Crystal  Space group  System  Theory  Remark  Result
Al2Mg3Se6  R3  for T = 300 K  r2SCAN+rVV10  -  frequency ω at which the normalized cumulative κ_L of 100 nm grains reaches 50% 46 1/cm; frequency ω at which the normalized cumulative κ_L of 100 nm grains reaches 90% 132 1/cm
o-RuMoP  -  P(2p) photoemission peak, reference: CoP, in space group 62  r2SCAN  -  binding energy relative to the Fermi level 129.56 eV; core-level binding energy shift 0.06 eV; initial-state shift -0.29 eV; screening contribution to ΔE_B 0.35 eV
TlNaO2  R-3m  for T = 300 K  r2SCAN  -  median phonon mean free path for heat conduction 20 nm; v_median of heat-carrying phonons 2.4 km/s; median τ of heat-carrying phonons 7.0 ps
B2 TiOs  Pm-3m  holes  HSE06 + SOC  -  Seebeck coefficient at 300 K and a carrier concentration of 1e+18 cm⁻³ -1 μV/K; Seebeck coefficient at 300 K and a carrier concentration of 1e+19 cm⁻³ -1 μV/K; Seebeck coefficient at 300 K and a carrier concentration of 1e+20 cm⁻³ -1 μV/K; Seebeck coefficient at 300 K and a carrier concentration of 1e+21 cm⁻³ 2 μV/K
Ba4OF6  P63mc  -  r2SCAN  -  root-mean-square displacement of barium along the c axis at 298 K 0.141 Å; square root of the mean-square displacement (MSD) of Ba along an axis normal to c at 298 K 0.129 Å; root-mean-square displacement of oxygen along the c axis at 298 K 0.134 Å; square root of the mean-square displacement (MSD) of O along an axis normal to c at 298 K 0.120 Å; root-mean-square displacement of fluorine along the c axis at 298 K 0.176 Å; square root of the mean-square displacement (MSD) of F along an axis normal to c at 298 K 0.165 Å
RhBiLi4O6  C2  -  r2SCAN  without LO-TO splitting  top zone-centre optical mode 564 1/cm
α-Si3N4  P31c  N 1s core level  HSE06  -  binding energy relative to the valence band maximum 395.15 eV
TlAuCl4 (thallium tetrachloroaurate)  C2/c  -  r2SCAN+rVV10  -  shortest Au–Cl distance 2.29 Å; shortest Tl–Cl distance 3.29 Å
ZnRb2GeSe4  I-42m  for T = 600 K  r2SCAN+rVV10  -  single-grain lattice thermal conductivity κ_l (a axis, 100 nm grain) 0.52 W/mK; κ_L ∥ b (within one 100 nm grain) 0.52 W/mK; κ_L along c in a single 100 nm grain 1.5 W/mK
Al12Mo  Im-3  -  r2SCAN  -  one-dimensional rms displacement of Mo atoms at 298 K 0.057 Å; one-dimensional rms displacement of Al atoms at 298 K 0.086 Å
MgP2O6 (magnesium metaphosphate)  C2/c  -  r2SCAN  -  Fröhlich coupling constant α for electrons 2.10; binding energy of the electron polaron 178 meV; electron polaron mass 0.77 m_0; dimensionless Fröhlich hole–phonon coupling constant 6.71; effective longitudinal optical phonon frequency 82 meV
GaRhTiMg  F-43m  for T = 300 K  r2SCAN  -  frequency ω at which the normalized cumulative κ_L of 100 nm grains reaches 50% 94 1/cm; frequency ω at which the normalized cumulative κ_L of 100 nm grains reaches 90% 158 1/cm
CuBSeS  Cc  -  r2SCAN + SOC  -  intrinsic Seebeck coefficient at 900 K with DOS scattering -632 μV/K
Cu2ZnSnSe3S  P1  electrons  HSE06 + SOC  -  maximum PF/τ at 300 K with a Seebeck coefficient of at least 100 μV/K in magnitude 1.3 ×10¹⁰ W/(m K² s); maximum PF/τ at 600 K with a Seebeck coefficient of at least 100 μV/K in magnitude 4.0 ×10¹⁰ W/(m K² s)
orthorhombic Ba2SiO4  Pnma  -  r2SCAN  -  highest lattice vibrational frequency 979 1/cm; maximum longitudinal phonon frequency at the Gamma point 979 1/cm; average phonon wavenumber 349 1/cm; Debye temperature from the mean lattice vibrational frequency 670 K; maximum phonon gap width Δω_max 290 1/cm; ZPVE 65.0 meV/atom
Zn3Ca4F14  P-62m  -  r2SCAN  has imaginary modes  clamped-ion dielectric permittivity ε(∞) 2.37; ε_ionic 11.8; refraction index 1.54; birefringence δ 0.010; electronic zero-frequency reflectivity R(0) 0.045; electronic contribution to the polarizability 18.7 Å³ per formula unit
hexagonal potassium fluorosilicate  P63mc  -  r2SCAN  -  mass-specific isochoric heat capacity at 298 K 0.807 J/g·K
Fe(SeO4)F  C2/c  at 600 K  r2SCAN+U  -  frequency ω at which the normalized cumulative κ_L of 100 nm grains reaches 50% 78 1/cm; frequency ω at which the normalized cumulative κ_L of 100 nm grains reaches 90% 326 1/cm
spinel CdIn2O4  Fd-3m  electrons  HSE06 + SOC  -  Seebeck coefficient at 900 K and a carrier concentration of 1e+18 cm⁻³ -447 μV/K; Seebeck coefficient at 900 K and a carrier concentration of 1e+19 cm⁻³ -254 μV/K; Seebeck coefficient at 900 K and a carrier concentration of 1e+20 cm⁻³ -95 μV/K
RhSnSbO6  P42nm  -  r2SCAN  -  vibrational free energy F_vib at T = 50 K 75 meV/atom; vibrational free energy F_vib at T = 100 K 74 meV/atom; vibrational free energy F_vib at T = 200 K 67 meV/atom; vibrational free energy F_vib at T = 298 K 53 meV/atom; vibrational free energy F_vib at T = 600 K -23 meV/atom; vibrational free energy F_vib at T = 1000 K -178 meV/atom
CrSbSe3 (chromium antimony triselenide)  Pnma  for T = 300 K  r2SCAN+rVV10  -  frequency ω at which the normalized cumulative κ_L of 100 nm grains reaches 50% 63 1/cm; frequency ω at which the normalized cumulative κ_L of 100 nm grains reaches 90% 133 1/cm
ZnCdTe2  I-42d  -  r2SCAN+rVV10 and r2SCAN  -  largest longitudinal piezoelectric stress constant 0.04 C/m²; maximum d_33 over all directions 0.8 pC/N; largest shear piezoelectric modulus d 1.6 pC/N; magnitude of the piezoelectric charge constant under hydrostatic pressure 0.0 pC/N; effective g_33 along the optimum direction 8.7 mV m/N; (k_t²)_max 0.0 %
Bi2Mn2Ca  P-3m1  for T = 300 K  r2SCAN+rVV10  -  frequency ω at which the normalized cumulative κ_L of 100 nm grains reaches 50% 46 1/cm; frequency ω at which the normalized cumulative κ_L of 100 nm grains reaches 90% 77 1/cm
Zr5Ga2C3  R-3m  -  r2SCAN  -  one-dimensional rms displacement of Zr atoms at 0 K 0.032 Å; one-dimensional rms displacement of Ga atoms at 0 K 0.053 Å; one-dimensional rms displacement of C atoms at 0 K 0.053 Å